Calculated properties

wurtzite Ga0.67Sc0.33N(0001) sandwiched between short-circuited B-terminated TiB2(0001) electrodes, 8 cation planes thick, ordered alloy with zigzag chains of the rarer cation, AlB2-type TiB2 strained to fit the film, single domain by r2SCAN+rVV10 (remark: not checked against measurements; the electrode is strained by up to 5.3%; an electrode reconstructed; an interface reacted) => out-of-plane polarization in the film's middle as a share of the bulk's 103 %
amorphous In-Zn mixed oxide with a molar In-to-Zn ratio of 1:5, O atom (bonded to 1 In and 3 Zn; 2.85 Å from the defect) at an O vacancy (charge 0; the missing O was bonded to 4 Zn; nearest metals Zn at 1.7 Å, Zn at 1.8 Å, Zn at 1.9 Å, Zn at 2.1 Å and Zn at 3.2 Å) by HSE06 on r2SCAN geometries (remark: such values missed their lab check; a learned potential made the glass; it may ionize in a larger cell) => quadrupole coupling C_Q of ¹⁷O -2.08 MHz
amorphous In-Ga-Zn-O (In:Ga:Zn = 2:3:1), O atom (of a hydroxyl; neighbours In at 2.09 Å (which has 6 O), Ga at 2.15 Å (5 O), In at 2.29 Å (6 O); H at 0.978 Å; 0.98 Å from the defect) at interstitial H (charge +1; as a hydroxyl; nearest metals Ga at 2.5 Å, In at 2.6 Å, Ga at 2.7 Å, In at 2.9 Å and Ga at 2.9 Å), 1 eV broadening, energy scale calibrated to ZnO's measured peak by LAK with a full core hole on r2SCAN geometries (remark: not checked against measurements; a learned potential made the glass) => peak cross-section of the O K-edge absorption (1st of 2 peaks) 1.14 Mb, peak cross-section of the O K-edge absorption (2nd of 2 peaks) 1.09 Mb
disilicon dinitride oxide in Cmc2_1, C_{N}–v_{N} pair, in its lowest form at each charge by DFT-HSE06 (remark: the pair may not be bound; not checked against measurements) => transition level above valence band (-1/-2) 4.43 eV, pressure coefficient of the transition level's height above the valence band (-1/-2) 31 meV/GPa, pressure coefficient of the transition level's depth below the conduction band (-1/-2) 27 meV/GPa